Simulation summary

| Compound | Symmetry | Case | Functional | Result |
|---|---|---|---|---|
| Hg2Zn3Te5 | I-4m2 | (100) surface, 4.4 Å film | DFT-LDA | CBM depth below vacuum 3.29 eV |
| Cd₄Zn₃S₆Se | R3m | - | PBEsol+D3 | calculated largest spacing between adjacent energy levels near the Fermi level 0.793 eV; calculated energy of the lowest unoccupied state relative to the highest occupied state 0.793 eV |